Calculated properties

* melt-quenched amorphous (HfO2)0.643(Ta2O5)0.19(TiO2)0.167: r²SCAN with HSE06's shift (remark: a learned potential made the glass) calculated optical band gap Eg from the Tauc plot 4.45 eV, refractive index n at λ = 633 nm 2.138
* melt-quenched amorphous (SiO2)0.699(B2O3)0.227(GeO2)0.074: r²SCAN with HSE06's shift (remark: a learned potential made the glass) calculated optical band gap Eg from the Tauc plot 7.26 eV, refractive index n at λ = 633 nm 1.466
* melt-quenched amorphous (SiO2)0.56(BaO)0.23(GeO2)0.21: r²SCAN with HSE06's shift (remark: a learned potential made the glass) calculated optical band gap Eg from the Tauc plot 5.64 eV, refractive index n at λ = 633 nm 1.624
* amorphous As27Ge27S26Se20: r²SCAN with HSE06's shift (remark: a learned potential made the glass; this method failed a lab check: Tauc gap, between like materials) calculated optical band gap Eg from the Tauc plot 1.36 eV
* melt-quenched amorphous (Ta2O5)0.333(HfO2)0.533(ZrO2)0.133: r²SCAN with HSE06's shift (remark: a learned potential made the glass) calculated optical band gap Eg from the Tauc plot 4.80 eV, refractive index n at λ = 633 nm 2.110
* melt-quenched amorphous Ge5Si43Se45S7 (at.%): r²SCAN with HSE06's shift (remark: a learned potential made the glass; this method failed a lab check: Tauc gap, between like materials) calculated optical band gap Eg from the Tauc plot 1.82 eV
* melt-quenched amorphous (La2O3)0.471(MgO)0.426(SiO2)0.103: r²SCAN with HSE06's shift (remark: a learned potential made the glass) calculated optical band gap Eg from the Tauc plot 5.08 eV, refractive index n at λ = 633 nm 1.989
* melt-quenched amorphous Si0.6Ba0.4O0.868N0.488: r²SCAN with HSE06's shift (remark: a learned potential made the glass) calculated optical band gap Eg from the Tauc plot 4.25 eV, refractive index n at λ = 633 nm 1.803
* melt-quenched amorphous (ZnO)0.22(TiO2)0.05(TeO2)0.73: r²SCAN with HSE06's shift (remark: a learned potential made the glass) calculated optical band gap Eg from the Tauc plot 3.64 eV, refractive index n at λ = 633 nm 2.158
* amorphous Si35Zr15Te50 oxide: r²SCAN with HSE06's shift (remark: a learned potential made the glass) calculated optical band gap Eg from the Tauc plot 3.97 eV, refractive index n at λ = 633 nm 1.915
* melt-quenched amorphous (HfO2)0.551(TiO2)0.326(Al2O3)0.124: r²SCAN with HSE06's shift (remark: a learned potential made the glass) calculated optical band gap Eg from the Tauc plot 4.20 eV, refractive index n at λ = 633 nm 2.124
* amorphous Si72Mg28 oxynitride with 40% N: r²SCAN with HSE06's shift (remark: a learned potential made the glass) calculated optical band gap Eg from the Tauc plot 5.13 eV, refractive index n at λ = 633 nm 1.754